Calculated properties

crystal	symmetry	method	result
CsRbH₂	R3m	DFT-HSE06	theoretical smallest valence-to-conduction band gap at the same k-point 3.601 eV; hole effective mass (harmonic mean over directions) 0.855 m0; Hill shear modulus 6.93 GPa; Hill-averaged Young's modulus 17.10 GPa; C11 20.20 GPa; C12 7.07 GPa
TlPbGaF₆	P3	MGGAC	theoretical smallest valence-to-conduction band gap at the same k-point 4.522 eV